Simulation summary

At the HISS level, N on O's site next to interstitial Li in α-quartz SiO2 [P3221] (net spin 1 μB at charge -1 and 0 μB at charge -2, in a metastable form at charge -1) (remark: one charge is never the lowest (negative U); the pair isn't bound at some charges; such values missed their lab check) shows a Franck–Condon energy EFC in final charge state -1, from the ground-state geometry of initial charge state -2 of 2.35 eV and a Franck–Condon energy EFC in final charge state -2, from the ground-state geometry of initial charge state -1 of 2.69 eV.

At the r²SCAN level, a Co dopant on a Ti site in tetragonal strontium titanate [I4/mcm] (total magnetic moment 3 μB for q = 0 and 4 μB for q = -1, metastable configuration at q = 0) (remark: a lower electronic state was found; the spin is unsure; depends on the cell's size; may include a distortion of the host itself; such values missed their lab check) shows a Franck–Condon energy EFC in final charge state 0, from the ground-state geometry of initial charge state -1 of 1.00 eV, a Huang–Rhys factor S for relaxation in charge state 0 from the geometry of charge state -1 of 22, a ħω_eff, charge state q = 0, along the 0/-1 configuration coordinate of 38 meV, a Franck–Condon energy EFC in final charge state -1, from the ground-state geometry of initial charge state 0 of 1.13 eV, a Huang–Rhys factor S for relaxation in charge state -1 from the geometry of charge state 0 of 26 and a ħω_eff, charge state q = -1, along the 0/-1 configuration coordinate of 36 meV.

At the DD-r2SCAN level, interstitial H in theta-Al2O3 [C2/m] (net spin 0 μB at charge +1 and 1 μB at charge 0) (remark: one charge is never the lowest (negative U); such values missed their lab check) shows a Franck–Condon energy EFC in final charge state +1, from the ground-state geometry of initial charge state 0 of 4.59 eV, a Huang–Rhys factor S for relaxation in charge state +1 from the geometry of charge state 0 of 32, a ħω_eff, charge state q = +1, along the +1/0 configuration coordinate of 149 meV, a ħω_eff, charge state q = 0, along the +1/0 configuration coordinate of 77 meV and a PL FWHM (0 K, hole capture, initial charge 0) of 1.23 eV.

At the r²SCAN level, a Pd dopant on a Zr site in monoclinic zirconia [P2_1/c] (total spin moment of 0 μB in the -2 charge state and 1 μB in the -3 charge state) (remark: such values missed their lab check) shows a Franck–Condon energy EFC in final charge state -2, from the ground-state geometry of initial charge state -3 of 1.13 eV, a Huang–Rhys factor S for relaxation in charge state -2 from the geometry of charge state -3 of 20, a ħω_eff, charge state q = -2, along the -2/-3 configuration coordinate of 52 meV, a Franck–Condon energy EFC in final charge state -3, from the ground-state geometry of initial charge state -2 of 1.01 eV, a Huang–Rhys factor S for relaxation in charge state -3 from the geometry of charge state -2 of 19 and a ħω_eff, charge state q = -3, along the -2/-3 configuration coordinate of 45 meV.

At the DD-r2SCAN level, a substitutional Sn impurity complexed with F at an interstitial site in diamond cubic silicon [Fd-3m] (total magnetic moment 0 μB for q = +1 and 1 μB for q = 0, metastable configuration at q = +1) (remark: it has rearranged away from the named sites; one charge is never the lowest (negative U); the pair isn't bound at some charges; such values missed their lab check) shows a Franck–Condon energy EFC in final charge state +1, from the ground-state geometry of initial charge state 0 of 0.13 eV, a Huang–Rhys factor S for relaxation in charge state +1 from the geometry of charge state 0 of 12, a ħω_eff, charge state q = +1, along the +1/0 configuration coordinate of 11 meV, a ħω_eff, charge state q = 0, along the +1/0 configuration coordinate of 11 meV and a PL FWHM (0 K, hole capture, initial charge 0) of 0.08 eV.

At the r²SCAN level, a Ba dopant on a Hf site complexed with a F dopant on an O site in monoclinic hafnium oxide (on O bonded to 3 Hf at 2.08 Å on average, magnetization 1 μB per cell at charge -2 and 0 μB per cell at charge -3) (remark: it has rearranged away from the named sites; one charge is never the lowest (negative U); one charge would lose its carrier to a band; such values missed their lab check) shows a Franck–Condon energy EFC in final charge state -2, from the ground-state geometry of initial charge state -3 of 0.79 eV, a Huang–Rhys factor S for relaxation in charge state -2 from the geometry of charge state -3 of 21, a ħω_eff, charge state q = -2, along the -2/-3 configuration coordinate of 28 meV, a Franck–Condon energy EFC in final charge state -3, from the ground-state geometry of initial charge state -2 of 0.65 eV, a Huang–Rhys factor S for relaxation in charge state -3 from the geometry of charge state -2 of 17 and a ħω_eff, charge state q = -3, along the -2/-3 configuration coordinate of 28 meV.

According to HISS, a Ge dopant on a Si site complexed with a Si vacancy in 4H-silicon carbide (Si(k) and Si(k) sites, total magnetization 2 μ_B (q = -2) and 1 μ_B (q = -3)) (remark: the spin is unsure; the pair isn't bound at some charges; such values missed their lab check) has a Franck–Condon energy EFC in final charge state -2, from the ground-state geometry of initial charge state -3 of 0.43 eV, a Huang–Rhys factor S for relaxation in charge state -2 from the geometry of charge state -3 of 5.8, a ħω_eff, charge state q = -2, along the -2/-3 configuration coordinate of 68 meV, a Franck–Condon energy EFC in final charge state -3, from the ground-state geometry of initial charge state -2 of 0.44 eV, a Huang–Rhys factor S for relaxation in charge state -3 from the geometry of charge state -2 of 5.7 and a ħω_eff, charge state q = -3, along the -2/-3 configuration coordinate of 72 meV.

According to r²SCAN, Cd on Ga's site next to Zn on Ga's site in wurtzite GaN [P63mc] (net spin 2 μB at charge 0 and 1 μB at charge -1) (remark: depends on the cell's size; such values missed their lab check) has a Franck–Condon energy EFC in final charge state 0, from the ground-state geometry of initial charge state -1 of 0.17 eV, a Huang–Rhys factor S for relaxation in charge state 0 from the geometry of charge state -1 of 2.3, a ħω_eff, charge state q = 0, along the 0/-1 configuration coordinate of 32 meV, a Franck–Condon energy EFC in final charge state -1, from the ground-state geometry of initial charge state 0 of 0.17 eV, a Huang–Rhys factor S for relaxation in charge state -1 from the geometry of charge state 0 of 2.4 and a ħω_eff, charge state q = -1, along the 0/-1 configuration coordinate of 37 meV.